When PbHg2ZnTe4 [P-4m2] is calculated with r²SCAN, the effective mass of electrons is 0.16 m_e.
We ran LAK on LuSiO [R-3m] (+3.38% shear strain between [11-20] and [1-100]) and found that its effective mass of electrons is 0.29 m_e.
We ran rVV10 on C4H2N4S4 [C2/c] (at 4.5 GPa) (remark: doubtful: two programs disagree under rVV10) and found that its effective mass of electrons is 2.03 m_e.
We ran rVV10 on C4H4N8O2 [P2_1/c] (+2.4% uniaxial strain along [001]) and found that its effective mass of electrons is 5.42 m_e.
We ran LAK on vacancy-ordered double perovskite Rb2SeBr6 (+2.4% uniaxial strain along [111]) (remark: doubtful) and found that its effective mass of electrons is 0.42 m_e.
We ran r²SCAN on Mg4MnSTe4 [I-4] (remark: doubtful) and found that its effective mass of electrons is 0.87 m_e.
When CBrN [Imm2] is calculated with LDA, the effective mass of electrons is 0.90 m_e.
We ran AK13 on C9H5N [P-1] (+1.5% biaxial strain in the (001) plane, other dimensions held) (remark: doubtful: a control may not isolate what it is meant to, or may not be quite as described) and found that its effective mass of electrons is 4.34 m_e.
We ran HSE06 on Cu2InAlS2Se2 [P1] and found that its effective mass of electrons is 0.18 m_e.
We ran PBEsol on Hg2Mg5S4Se3 [R3m] and found that its effective mass of electrons is 0.11 m_e.
When C16H10HgN4O2 [P-1] is calculated with rVV10, the effective mass of electrons is 1.04 m_e.
When InAlB2N4 [I-42m] is calculated with WC, the effective mass of electrons is 0.34 m_e.